Simulation summary

GeBiSbTe4 (space group R3m); r2SCAN+rVV10; mean atomic volume 31.8 Å³ per atom
Zn3STe2 (space group P3m1); PBEsol; second-order elastic constant C13 32.82 GPa; second-order elastic constant C33 113.3 GPa; second-order elastic constant C44 21.10 GPa
MnCdV2O7 (space group C2); LDA+U; largest atomic spin magnetic moment 4.455 Bohr magnetons; Mn2V2O7–Cd2V2O7 mixing energy (C2/m endmembers as reference) 3.485 meV atom⁻¹
Si4CGe3 (space group Amm2), S substituting for C, 1 in 4; PBEsol; DOS within ~0.4 eV of EF 0.117 states/eV per atom
ordered Al0.5Ga0.5As0.25P0.25Sb0.5 (space group Pm), point defect Al_{Sb}⁰ (site 2 of 2), periodic cell with 32 atoms; PBE (remark: doubtful); M_tot per cell 0.274 Bohr magnetons; largest atomic spin magnetic moment 0.018 Bohr magnetons
ordered Sn1.5Ge0.5C (space group P3m1); PBEsol; mean atomic volume 19.5 Å³ per atom
TiSn2SiO8 (space group P3m1); rigid-ion Morse (force field); frequency of the highest optical mode at Γ in the computed cell 1003 cm-1
Sn3Ge2Si (space group P3m1), (11-20)-oriented surface, 8.6 Å thick hydrogen-passivated film; PBE; surface energy referenced to the bulk and molecular H2 0.243 J m⁻²
RuCoPtNi (space group P4mm); MACE-MPA-0 (machine-learned potential); G_Hill 108.4 GPa; E_VRH 279.5 GPa; second-order elastic constant C11 412.8 GPa; second-order elastic constant C12 119.6 GPa; second-order elastic constant C13 164.4 GPa; second-order elastic constant C33 280.2 GPa
Hf2N2S (space group P63/mmc), (11-20) surface, 3.6 Å film; revPBE; VBM depth below vacuum 5.17 eV
AgBiS (space group Pnma), Te substituting for S, 1 in 8; SevenNet-l3i5 (machine-learned potential) (remark: doubtful: it relaxed to a cell whose proportions differ from the given one's by over 8%); energy of substitution 0.20 eV
GaAl4Sb5 (space group Cm), neutral Sb-on-Al antisite (site 2 of 2), 50-atom cell, from the pure elements; PET-OMAD-S (machine-learned potential); ΔEf 1.08 eV
K2NaNb3S9 (space group P3m1); PBE0@PBE; theoretical band gap 2.07 eV
ordered GaAs0.5Sb0.5 (space group P3m1); PBE+D3(BJ) (remark: doubtful: it includes the strain energy of another functional's geometry); ΔEf -0.16 eV/atom
Te (tellurium) (space group P3_121); HSEsol; theoretical band gap 0.71 eV; vs experiment: band gap = 0.33 eV (298 K)
ordered W0.5Mo0.5InAs (space group C2/m); PET-OMat-S (machine-learned potential); G_Hill 50.19 GPa; E_VRH 128.6 GPa; ν_VRH 0.281; longitudinal sound velocity vl (polycrystalline) 4.059 km s⁻¹; transverse sound velocity vt of the polycrystalline aggregate 2.241 km s⁻¹; Debye temperature (elastic) 282.3 K